{"formula": "AgFe2SbTe4", "sg": "Aem2", "case": "-1.2% biaxial strain in the (001) plane", "xc": "SevenNet-0 (machine-learned potential)", "volume [Å³/atom]": 31}
{"formula": "Ba2Ti13O22", "sg": "Cmce", "xc": "HSE06", "calculated band gap E_g [eV]": 0.0}
{"formula": "PbSi3C2Ge2", "sg": "P-4m2", "xc": "HSE06", "remark": "doubtful: it includes the strain energy of another functional's geometry", "formation energy [eV/atom]": 0.1}
{"formula": "MgTaRh2", "sg": "P4/mmm", "xc": "WC", "DOS near E_F (about ±0.2 eV) [states/eV per atom]": 0.804, "average Fermi velocity [10⁵ m/s]": 3.484}
{"formula": "Sb4SSeTe4", "case": "ultrathin sheet, +2% uniaxial strain along a shortest lattice vector, other dimensions held", "xc": "revTPSS", "calculated lowest direct bandgap [eV]": 0.922}
{"formula": "MgIn2ZrN4", "sg": "Pmm2", "xc": "PET-OMAD-S (machine-learned potential)", "remark": "without LO-TO splitting", "highest optical phonon frequency at Γ [cm^-1]": 639}
{"formula": "NdAgSeTe", "sg": "R-3m", "xc": "GAM", "largest local magnetic moment (spin contribution) [μB]": 3.424}
{"formula": "NbMoInC", "sg": "P-3m1", "xc": "GGA-PBEsol", "volume [Å³/atom]": 15}
{"formula": "Cs2TlRhCl6", "sg": "Fm-3m", "xc": "HSE06", "calculated band gap E_g [eV]": 3.1}
{"formula": "RbYCl2Br2", "sg": "R3m", "xc": "r²SCAN", "formation energy [eV/atom]": -2.3}
{"formula": "BeCu2SiS4", "sg": "Ama2", "xc": "PET-OMAD-S (machine-learned potential)", "volume [Å³/atom]": 16}
{"formula": "CaInSn4", "sg": "Immm", "case": "on the lattice of SrInSn4", "xc": "GGA-PBEsol", "DOS near E_F (about ±0.2 eV) [states/eV per atom]": 0.480}
{"formula": "Sr2Sc2O5", "sg": "P4/mmm", "case": "on the lattice of Sr2Lu2O5", "xc": "MS2", "electron effective mass m* [mₑ]": 0.79}
{"formula": "Ge2BiSe3", "sg": "C2/m", "xc": "SCAN+rVV10", "calculated band gap E_g [eV]": 0.3}
{"formula": "Zr3CoPd2Ge3", "sg": "Amm2", "xc": "WC", "DOS near E_F (about ±0.2 eV) [states/eV per atom]": 0.709}
{"formula": "SrPbZnSb2", "sg": "Cmc21", "xc": "r²SCAN", "DOS near E_F (about ±0.2 eV) [states/eV per atom]": 0.051}
{"formula": "MgPt4PdSb", "sg": "P4/mmm", "case": "-1.5% biaxial strain in the (001) plane", "xc": "GGA-PBEsol", "DOS near E_F (about ±0.2 eV) [states/eV per atom]": 0.367, "strain energy [meV per atom]": 6.200, "half-trace of the in-plane stress tensor (compression negative) [GPa]": -3.816}
{"formula": "Hf8NiPd", "sg": "P4/mmm", "case": "+2% uniaxial strain along [110], other dimensions held", "xc": "r²SCAN", "DOS near E_F (about ±0.2 eV) [states/eV per atom]": 0.902, "axial stress under uniaxial loading (tensile positive) [GPa]": 3.482}
{"formula": "TiCoCu", "sg": "P4/nmm", "xc": "mBEEF", "remark": "doubtful: it includes the strain energy of another functional's geometry", "structural energy difference relative to the Cmcm form [meV per atom]": 1.87}
{"formula": "Ba3PbSn2O9", "sg": "P-3m1", "xc": "HSE06", "formation energy [eV/atom]": -2.1}
{"formula": "Ba3RhC3N3", "sg": "P63/m", "case": "at 8 GPa", "xc": "r²SCAN", "m_h* (harmonic average over directions) [mₑ]": 1.028}
{"formula": "TePCl", "sg": "P3m1", "xc": "r2SCAN+D3(BJ)", "volume [Å³/atom]": 25}
{"formula": "NaGaGeSe4", "sg": "I-4", "xc": "HSE06", "volume [Å³/atom]": 28}
{"formula": "NiCl3", "sg": "R-3c", "xc": "PBEsol+SOC", "total magnetic moment per atom [Bohr magnetons per atom]": 0.2}
{"formula": "CoNiSi2", "sg": "Pmc21", "case": "-1% biaxial strain in the (001) plane", "xc": "r²SCAN", "lattice parameter a [Å]": 3.086, "lattice parameter b [Å]": 5.717, "length of lattice vector c [Å]": 5.223, "density [g/cm³]": 6.264, "average distance from each atom to its closest neighbor [Å]": 2.254, "distance from silicon to the closest atom in its first coordination shell [Å]": 2.240}
{"formula": "Ti9Hg3CN2", "sg": "P-3m1", "xc": "GGA-PBEsol", "volume [Å³/atom]": 14}
{"formula": "Pb4SnSe2Te3", "sg": "R-3m", "xc": "PET-OMat-S (machine-learned potential)", "second-order elastic constant C44 [GPa]": 32.44, "VRH Poisson's ratio": 0.292, "isotropic aggregate V_P [km s⁻¹]": 2.954, "S-wave velocity of the polycrystalline material [km s⁻¹]": 1.601, "θ_D from elastic constants [K]": 166.3}
{"formula": "LuBiO4", "sg": "I41/a", "xc": "HSE06", "calculated band gap E_g [eV]": 2.5}
{"formula": "Pt5SSe8Te", "sg": "P3m1", "xc": "r2SCAN-L", "remark": "doubtful", "DOS near E_F (about ±0.4 eV) [states/eV per atom]": 0.279}
{"formula": "HfGeO4", "sg": "I41/amd", "xc": "MACE-MPA-0 (machine-learned potential)", "second-order elastic constant C44 [GPa]": 74.19, "VRH Poisson's ratio": 0.329, "isotropic aggregate V_P [km s⁻¹]": 6.399, "S-wave velocity of the polycrystalline material [km s⁻¹]": 3.232, "θ_D from elastic constants [K]": 473.1}
{"formula": "Ca2BiI", "sg": "R-3m", "xc": "evGW0@PBEsol", "calculated lowest direct bandgap [eV]": 1.844}
{"formula": "GeAs2", "sg": "Pa-3", "xc": "GGA-PBEsol", "volume [Å³/atom]": 20}